DFT results

At the MACE-MPA-0 (machine-learned potential) level, orthorhombic YScBN3 (#44) shows a lowest zone-centre optic mode frequency (negative when imaginary) of -694.4 cm⁻¹.

At the WC level, CdHgSe2 (P-4m2) shows a lowest zone-centre optic mode frequency (negative when imaginary) of 25.72 cm⁻¹.

At the DFT (PBE) level, orthorhombic tantalum(V) oxide (#65) (pressure: 7.5 GPa) shows a lowest zone-centre optic mode frequency (negative when imaginary) of -33.16 cm⁻¹.

According to DFT (PBEsol), α-hexaboron monoxide ([1-100] axis strained uniaxially by +1.6%) has a lowest zone-centre optic mode frequency (negative when imaginary) of 369.7 cm⁻¹, a mean high-frequency relative permittivity of 5.836 and a directionally averaged long-wavelength refractive index of 2.416.

According to SevenNet-0+D3(BJ) (machine-learned potential), tetragonal YSi2NbO8 (#82) has a lowest zone-centre optic mode frequency (negative when imaginary) of 152.7 cm⁻¹.

At the PBE+D3(BJ) level, WMoS4 (P-6m2) (+2.4% biaxial strain in the (0001) plane) shows a lowest zone-centre optic mode frequency (negative when imaginary) of 31.31 cm⁻¹.

At the MACE-MPA-0 (machine-learned potential) level, hexagonal lutecium (#194) shows a lowest zone-centre optic mode frequency (negative when imaginary) of 52.61 cm⁻¹.

At the PET-MAD-S 1.6 (machine-learned potential) level, monoclinic PbSnSTe (#12) shows a lowest zone-centre optic mode frequency (negative when imaginary) of -31.68 cm⁻¹.

At the PET-OMAD-S (machine-learned potential) level, La2Sc2PbSi (I4mm) shows a lowest zone-centre optic mode frequency (negative when imaginary) of 59.03 cm⁻¹.

According to DFT (PBE), rhombohedral Al2SbAs (#160) ((0001) biaxial strain, ε = -0.8%) has a lowest zone-centre optic mode frequency (negative when imaginary) of 59.35 cm⁻¹.

According to PET-OMat-S (machine-learned potential), ScNbO4 (P-4m2) (at 9 GPa) has a lowest zone-centre optic mode frequency (negative when imaginary) of -116.8 cm⁻¹.

At the MACE-MPA-0 (machine-learned potential) level, tetragonal LaSi2TaO8 (#119) shows a lowest zone-centre optic mode frequency (negative when imaginary) of 110.5 cm⁻¹.

At the PET-OMat-S (machine-learned potential) level, monoclinic TaNb3As2P2 (#8) ([010] axis strained uniaxially by -1.6%) shows a lowest zone-centre optic mode frequency (negative when imaginary) of 120.2 cm⁻¹.

According to PET-OMat-S (machine-learned potential), CuPt-ordered InGaSb2 (#160) ([11-20] axis strained uniaxially by -2%) has a lowest zone-centre optic mode frequency (negative when imaginary) of 30.35 cm⁻¹.

At the DFT (PBEsol) level, SnSiO4 (Cmmm) (-0.5% biaxial strain in the (010) plane) shows a lowest zone-centre optic mode frequency (negative when imaginary) of 125.5 cm⁻¹.

According to r2SCAN meta-GGA, cubic TiPtSi (#216) has a lowest zone-centre optic mode frequency (negative when imaginary) of 255.9 cm⁻¹.

At the r²SCAN+rVV10 level, AlOCl (Pmmn) (+2% uniaxial strain along [100], other dimensions held) shows a lowest zone-centre optic mode frequency (negative when imaginary) of 129.5 cm⁻¹.

According to DFT (PBE), Mg3Sn2O5 (Immm) has a lowest zone-centre optic mode frequency (negative when imaginary) of -56.43 cm⁻¹.

At the PET-MAD-S 1.6 (machine-learned potential) level, trigonal In4ScAlN6 (#156) shows a lowest zone-centre optic mode frequency (negative when imaginary) of 49.97 cm⁻¹.

At the MACE-MPA-0 (machine-learned potential) level, tetragonal TaMo2W4Al (#123) shows a lowest zone-centre optic mode frequency (negative when imaginary) of 102.9 cm⁻¹.

According to PET-OMAD-S (machine-learned potential), rhombohedral LiVO2 (#166) (uniaxial strain ∥ [0001]: -3%, transverse dimensions constant) has a lowest zone-centre optic mode frequency (negative when imaginary) of 320.2 cm⁻¹.

At the DFT (PBEsol) level, orthorhombic Ga2PAs (#31) ((001) biaxial strain, ε = +2%) shows a lowest zone-centre optic mode frequency (negative when imaginary) of 73.75 cm⁻¹.

According to PET-OMAD-S (machine-learned potential), tetragonal Ca2TiGeAs4 (#82) has a lowest zone-centre optic mode frequency (negative when imaginary) of 58.51 cm⁻¹.

According to r²SCAN+D3(BJ)-ATM, WMoSe4 (Pmmn) (-4.5% uniaxial strain along [001]) has a lowest zone-centre optic mode frequency (negative when imaginary) of 21.07 cm⁻¹.